Calculated properties

r2SCAN+rVV10 run on HBr adsorbed on an amorphous SiO2 surface carrying 4.1 F per nm², coverage 0.69 × 10¹⁴ cm⁻², molecular state (remark: one small patch, and a learned potential made the glass; the surface is metastable, as it has a lower form) finished: surface distortion energy = 0.01 eV, deformation energy of the adsorbate = 0.00 eV, adsorbate-surface interaction energy relative to the deformed fragments = -0.31 eV, non-local dispersion part of the adsorption energy = -0.17 eV, adsorption-induced change in zero-point energy = 0.03 eV, maximum adsorbate vibrational wavenumber (harmonic approximation) = 2602 cm^-1
HSE06 on r2SCAN geometries run on amorphous InGaZnO4 (cooled at 3 K/ps), O atom (bonded to 3 In and 1 Ga at 2.05 to 2.45 Å), defect-free, quenched sample 8 (remark: such values missed their lab check; a learned potential made the glass) finished: C_Q (e²qQ/h) of ¹⁷O = 1.95 MHz
RPBE ΔSCF on r2SCAN+rVV10 geometries run on pristine Ru(0001), surface Ru atom (bonded to 9 Ru, and to Si of the adsorbate; level with the adsorbate-free surface's top heavy atom; one of 3 alike) beside reacted SiBr4 (split into BrSi (on Ru) and 3 × Br (on Ru)), surface concentration Γ = 0.99 nm⁻² (remark: its lab check passed, but had no case like this; other products may be lower) finished: Ru 3d5/2 core-level binding energy relative to E_F (calibrated against one experimental peak) = 279.62 eV, Ru 3d5/2 binding energy shift relative to the substrate peak = -0.38 eV
rev-vdW-DF2//r2SCAN+rVV10 run on SiH3 on hydroxylated monoclinic ZrO2(-111) with 4.5 bridging OH per nm², coverage 0.75 × 10¹⁴ cm⁻², molecular state (remark: not checked against measurements; a bond of the surface opens) finished: adsorption energy, defined as E(adsorbate/surface) − E(surface) − E(free adsorbate) = -1.30 eV
r2SCAN molecular dynamics run on hydroxylated monoclinic HfO2(001), with 7.6 bridging OH per nm², recoil ejection of OH from the surface, surface-normal impulse toward the vacuum on all of OH, linked to the slab by 2 O–Hf bonds, its O located 0.51 Å below the uppermost atom, 1.06 nm² cell at 0 K (remark: not checked against measurements) finished: estimated final outward KE of escaped OH following a recoil of 7.952 eV = 0.40 eV, estimated final outward KE of escaped OH following a recoil of 8.86 eV = 1.43 eV
B2GP-PLYP-D3(BJ)//ωB97X-D3(BJ) run on the gas-phase dissociation SiF4(PMe3) → SiF3(PMe3) + F (remark: not checked against measurements) finished: bond dissociation energy D_0 = 6.52 eV
r2SCAN meta-GGA run on Al at a Σ = 7 (321)[-111] symmetric tilt boundary in BCC Mo, Mo-site substitution, d = 2.0 Å from the GB plane, GB area per solute 0.93 nm² (remark: this method missed its lab check) finished: segregation energy relative to a substitutional site in bulk Mo (negative = favorable segregation) = -0.10 eV
r2SCAN+rVV10 run on Zr(NEtMe)4 adsorbed on Si(100)-(2×1), with one H on each dimer atom, coverage 0.42 per nm², intact finished: surface distortion energy = 0.01 eV, deformation energy of the adsorbate = 0.06 eV, adsorbate-surface interaction energy relative to the deformed fragments = -0.78 eV, non-local dispersion part of the adsorption energy = -0.59 eV
DFT (PBEsol) run on orthorhombic nickel monosilicide [Pnma, no. 62], substitutional palladium impurity at the nickel site (remark: not checked against measurements) finished: V_rel = 6.1 Å^3, slope of the defect formation energy versus biaxial strain in the (001) plane (tensile positive) = -66 meV/%, formation energy change per unit tensile strain under [100] uniaxial stress = -29 meV/%
r2SCAN+rVV10 run on Ru(EtCp)2 adsorbed on amorphous Al2O3 with 7.2 OH per nm², coverage 0.45 per nm², intact (remark: one small patch, and a learned potential made the glass; the surface is metastable, as it has a lower form) finished: surface distortion energy = 0.05 eV, deformation energy of the adsorbate = 0.06 eV, adsorbate-surface interaction energy relative to the deformed fragments = -1.21 eV, non-local dispersion part of the adsorption energy = -0.62 eV
r2SCAN+rVV10 run on Ge(111), with one H on each top Ge atom, etch step (*Ge)3GeH + H2O(g) + H2O(g) → (*Ge)3Ge(OH) + H2(g) + H2O(g) (H2O replacing H, with a second H2O as the proton's relay), 1.25 nm² cell finished: Ge-O distance at the transition state (a bond that the reaction forms) = 1.96 Å, O-H distance at the transition state (a bond that the reaction forms) = 1.13 Å, H-H distance at the transition state (a bond that the reaction forms) = 1.08 Å, O-H distance at the transition state (a bond that the reaction breaks, shorter of two) = 1.17 Å, O-H distance at the transition state (a bond that the reaction breaks, longer of two) = 1.30 Å, germanium–hydrogen separation in the transition state for the bond that breaks = 1.83 Å
r2SCAN+rVV10 run on Hf_Ti at the 180° domain wall parallel to (100) in the tetragonal phase of BaTiO3, strained to match SrTiO3 in a and b, defect carrying charge 0 at (0.5, 0.5, 0.5) in units of the non-polar parent's lattice vectors, sheet density of one defect per 65 Å² of wall, wall translated with a flat profile (remark: not checked against measurements) finished: E_a for the wall step through the defect, easier direction = 0.165 eV, barrier to the wall stepping through the defect in the less favourable direction = 0.165 eV, overall activation energy for the domain wall to cross the defect, easier direction = 0.323 eV, overall activation energy for the domain wall to cross the defect, harder direction = 0.323 eV, barrier to domain-wall motion in the defect-free reference, same wall area = 0.296 eV
r2SCAN+rVV10 run on clean (100) surface of TiN, MoCl5 adsorbed, 1.16 nm² surface unit cell (remark: not checked against measurements) finished: adsorption energy of the intact molecule, negative when bound = -6.57 eV
r2SCAN+rVV10//rev-vdW-DF2 run on AlH2Br adsorbed on Al-terminated Al3Ta(110) (remark: the same calculation in rev-vdW-DF2 missed its lab check) finished: energy of adsorption (negative = exothermic) = -2.44 eV, formation energy referenced to solid Al and gas-phase HBr and H2 = -2.54 eV